[ωB97M-V//r2SCAN+rVV10] amorphous HfO2 with 6.7 OH per nm², reaction O-[C3H9Si]* + Hf(OtBu)4 → O-Hf(OtBu)3* + [C3H9Si]OtBu (Hf(OtBu)4 = tetrakis(tert-butoxo)hafnium) at a full inhibitor layer of (dimethylamino)trimethylsilane (bound by SiMe3(NMe2) + H* → SiC3H9* + C2H7N; 2.5 per nm²), 1.19 nm² cell (remark: not checked against measurements; one patch of a glass that a learned potential made): transition-state level, with the zero of energy at the separated reactants = 0.70 eV, reaction energy to the adsorbed products, relative to the separated reactants = -0.86 eV, reaction energy including product desorption, relative to the separated reactants = -0.47 eV
[HSE06-D3(BJ)//r2SCAN+rVV10] H-terminated Si(100)-(2×1), one H per dimer atom, etch step (*Si)SiF3 + F(g) → *Si• + SiF4(g) (F• breaking the last Si-Si back bond; once the site has reacted with 2 HF), simulation cell with a 1.18 nm² cross-section parallel to the surface (remark: not checked against measurements): reaction energy at infinite separation of both reactants and products = -3.98 eV
[r2SCAN+rVV10] (Sr, Sn)-codoped w-GaN with Sr on 12.5% and Sn on 12.5% of cation sites, zero external stress, random alloy modelled by one Ga36Sr6Sn6N48 SQS: cell volume per cation = 25.50 Å^3, lattice parameter ratio c/a = 1.611, mean wurtzite internal parameter u = 0.3800
[r2SCAN+rVV10//rev-vdW-DF2] Ir(CH2CHCH2)(CO)3* -> Ir(CH2CHCH)(CO)3* + H* on IrSi(011) with Si termination, in the b < a < c setting (remark: this method puts whole depositions too far uphill): reaction energy for separately adsorbed reactants and products = 0.40 eV
[HSE06 hybrid DFT] V_O–H complex near the a-HfO2/a-InGa3Zn2O8 interface, d_int = 1.0 Å (in a-HfO2, from interface #1) (remark: one site in one model; includes a wider rearrangement of the stack; a lower structure may be missing; the passivant doesn't stay bonded at the defect; not checked against measurements): binding energy versus interstitial H 3.8 Å into amorphous HfO2, positive if bound, p-type limit with E_F at the a-InGa3Zn2O8 VBM = -0.47 eV, energy to release H to an interstitial site 3.8 Å into amorphous HfO2, Fermi level at mid-gap of amorphous InGa3Zn2O8 = -0.47 eV, binding energy relative to interstitial H 3.8 Å into amorphous HfO2, bound positive, Fermi level at the amorphous InGa3Zn2O8 conduction band edge = -0.47 eV
[r2SCAN ΔSCF on r2SCAN+rVV10 geometries] bare a-InGaZnO4 surface, surface In atom (bonded to 4 O, and to O of the adsorbate; 1.1 Å below the adsorbate-free surface's top heavy atom) beside reacted acetic acid (split into C2H3O2 (on In and Zn) and H (on O)), surface coverage 0.86 nm⁻² (remark: its lab check passed, but had no case like this; one small patch, and a learned potential made the glass; its calibration, in a metal, may not carry over; other products may be lower): In 3d5/2 XPS peak position on a binding-energy scale zeroed at the adsorbate-free surface's vacuum level and calibrated with one measured line = 450.85 eV
[LAK + Boltzmann transport with a constant mean free path] orthorhombic NiGe2 in Cmce, DFT structure at the r2SCAN level, a axis longest and c shortest (remark: not checked against measurements): relative resistivity change in a transverse magnetic field (orbital effect, averaged over three axes, B times mean free path of 100 T nm) = 2.2 %, relative resistivity change in a transverse magnetic field (orbital effect, averaged over three axes, B times mean free path of 1000 T nm) = 50 %, orbital LMR at B × MFP = 100 T nm (mean of three axes) = 0.82 %, orbital LMR at B × MFP = 1000 T nm (mean of three axes) = 14 %
[GGA-PBEsol] (203) symmetric tilt grain boundary with tilt axis [010] in C11b WSi2 (remark: not checked against measurements; a lower structure may exist): γ_GB = 2.137 J/m²
[ωB97M-V/SMD//B3LYP-D4] second intermediate (IM2) in Si-N bond cleavage by H3PO4(aq) in silicon nitride modeled as the cluster Si(NHSiH3)2F-NHSiH3, 3 further explicit waters, etchant at 1 mol/L, associative path; at this point: adduct: WBI of the Si–N bond to the leaving group = 0.79, IAO atomic charge at the Si centre = 1.79 e, IAO partial charge of the leaving nitrogen atom = -1.17 e, WBI of the newly formed Si–O bond = 0.59
[RPBE on r2SCAN geometries] cubic Ir in Fm-3m, tin on an iridium site at a coherent twin boundary (CTB) on (111) (remark: not checked against measurements): segregation energy at the site closest to the fault plane (negative = bound) = -0.098 eV, minimum segregation energy among sites near the fault, negative if attractive = -0.092 eV
[r2SCAN on r2SCAN+rVV10 geometries] O-terminated TiN(111) (1 ML of O on the sites of the next N layer, with H on one third of the O atoms), Ga atom (bonded to 3 C, and to O of the surface) of intact adsorbed GaEt3, surface coverage 1.08 nm⁻² (remark: an idealized termination; the hole is probably overscreened in this small cell): Bader atomic charge q(Ga) in the core-hole final state, hole charge counted = 1.58 e, screening electrons gained by the adsorbate with the core hole (Bader count, which overstates charge transfer) = 0.35
[optB88-vdW//rev-vdW-DF2] fragmentation of surface-bound Al(N(CH3)2)F into AlF and N(CH3)2 adsorbates on the aluminum-terminated (100) facet of RuAl (remark: the same calculation in rev-vdW-DF2 missed its lab check): activation energy (E_a) relative to the adsorbed reactant state = 1.09 eV